* reduced-density amorphous InGaZnO$_{4}$ (ρ = 5.24 g cm⁻³), Zn atom (neighbours O at 1.95, 1.96 and 1.97 Å; nearest metal Zn at 2.79 Å; 2.14 Å from the defect) at an O vacancy holding one H (charge 0; as H on metal; the missing O was bonded to 1 In and 2 Zn; nearest metals Zn at 1.8 Å, In at 1.9 Å, Zn at 2.1 Å, Zn at 2.5 Å and Zn at 3.2 Å): r²SCAN (remark: not checked against measurements; a learned potential made the glass; the isotropic part lacks core polarization; this form is never the stable one in HSE06) isotropic part of the ⁶⁷Zn hyperfine interaction 32.8 MHz, smallest-magnitude principal value of the ⁶⁷Zn hyperfine tensor 27.1 MHz, ⁶⁷Zn hyperfine coupling A$_{yy}$ (intermediate-magnitude principal value) 29.9 MHz, ⁶⁷Zn HFC tensor principal value of greatest magnitude 41.5 MHz